{"compound": "monoclinic Al5CuNi6", "space_group": "C2/m, no. 12", "system": "point defect Ga_{Ni} (next to 7 Al, 1 Cu and 6 Ni), 1 of 12 replaced", "method": "DFT-r2SCAN", "lattice constant a [Å]": 7.065, "lattice constant b [Å]": 12.13, "lattice constant c [Å]": 4.049, "mean distance from the doped site to its 14 nearest neighbours [Å]": 2.692, "change in volume per atom [%]": 2.293}
{"compound": "tetragonal Hf2MnNi9", "space_group": "P4/mmm, no. 123", "method": "DFT-PBEsol", "lattice constant a [Å]": 3.638, "lattice constant c [Å]": 10.80}
{"compound": "monoclinic AlAs6Ga2In3", "space_group": "Pm, no. 6", "system": "point defect Sn_{As} (site 4 of 6), 1 of 24 replaced", "method": "DFT-r2SCAN", "lattice constant a [Å]": 7.216, "lattice constant b [Å]": 4.167, "lattice constant c [Å]": 10.30, "mean distance from the doped site to its 4 nearest neighbours [Å]": 2.669, "change in volume per atom [%]": 0.959}
{"compound": "rhombohedral AlInTe3", "space_group": "R3m, no. 160", "system": "point defect Co_{Al}, 1 of 7 replaced", "method": "r²SCAN+rVV10", "lattice constant a [Å]": 4.152, "lattice constant c [Å]": 30.52, "mean distance from the doped site to its 6 nearest neighbours [Å]": 2.635, "change in volume per atom [%]": 4.554}
{"compound": "cubic CoGeSn", "space_group": "F-43m, no. 216", "system": "point defect Pb_{Ge}, 1 of 8 replaced", "method": "DFT-r2SCAN", "lattice constant a [Å]": 5.947, "mean distance from the doped site to its 4 nearest neighbours [Å]": 2.665, "change in volume per atom [%]": 2.865}
{"compound": "Ba4Zr3O10", "space_group": "I4/mmm", "system": "Na substituting for Ba (9-fold site), 1 in 8", "method": "DFT-r2SCAN", "lattice constant a [Å]": 4.196, "lattice constant c [Å]": 30.17, "mean distance from the doped site to its 9 nearest neighbours [Å]": 2.917, "change in volume per atom [%]": -0.673}
{"compound": "B2 cobalt monoaluminide", "space_group": "Pm-3m, no. 221", "system": "point defect Mo_{Co}, 1 of 16 replaced", "method": "DFT-r2SCAN", "lattice constant a [Å]": 2.847, "mean distance from the doped site to its 8 nearest neighbours [Å]": 2.517, "change in volume per atom [%]": 2.585}
{"compound": "hexagonal AlC3Ti2W2", "space_group": "P-6m2, no. 187", "system": "point defect Cd_{Al} (next to 6 Al and 6 W), 25% Cd doping", "method": "DFT-r2SCAN", "lattice constant a [Å]": 3.058, "lattice constant c [Å]": 23.86, "mean distance from the doped site to its 12 nearest neighbours [Å]": 3.050, "change in volume per atom [%]": 1.344}
{"compound": "tetragonal ordered GaAs0.8Sb0.2", "space_group": "I-4, no. 82", "method": "DFT-r2SCAN", "lattice constant a [Å]": 9.100, "lattice constant c [Å]": 5.760}
{"compound": "monoclinic ordered Ta0.125Nb0.875As0.375P0.625", "space_group": "C2, no. 5", "system": "point defect Ti_{Nb} (site 2 of 4), 1 of 14 replaced", "method": "DFT-r2SCAN", "lattice constant a [Å]": 10.67, "lattice constant b [Å]": 11.58, "lattice constant c [Å]": 4.782, "mean distance from the doped site to its 6 nearest neighbours [Å]": 2.556, "change in volume per atom [%]": -0.083}
{"compound": "tetragonal Mo2NbSi8W", "space_group": "I4/mmm, no. 139", "method": "DFT-r2SCAN", "lattice constant a [Å]": 4.554, "lattice constant c [Å]": 15.82}
{"compound": "monoclinic AlCl6I", "space_group": "P2_1, no. 4", "system": "point defect Te_{Cl} (site 6 of 6), 1 of 24 replaced", "method": "r²SCAN+D3(BJ)", "lattice constant a [Å]": 6.104, "lattice constant b [Å]": 11.07, "lattice constant c [Å]": 7.053, "mean distance from the doped site to its nearest neighbour [Å]": 2.613, "change in volume per atom [%]": 2.191}